Simulation summary

Formula, Space group, Case, Functional, Remark, Result
ScPt7, "Fm-3m, no. 225", "V(Sc)^×, Pt-rich environment, 32 atoms per supercell", r²SCAN+D3(BJ), -, energy of formation -0.13 eV
WCr2, "Fd-3m, no. 227", "Ti(Cr), on 1 of 16 sublattice sites", r2SCAN, -, "cell length a 6.796 Å; doped-site bond distance d_avg, averaged over the 6 nearest neighbours 2.475 Å; change in average atomic volume 1.426 %"
ZnIn2, "Fm-3m, no. 225", "Ag(In), on 1 of 16 sublattice sites", r²SCAN+SOC, doubtful, mean density of states in a window of roughly ±0.4 eV centred on EF 0.354 states/eV per atom
TaFeB4, P6/mmm, "(11-20) surface, 7.7 Å film", r²SCAN+rVV10, -, spin polarization near EF -21.37 %; maximum local spin moment 2.123 μ_B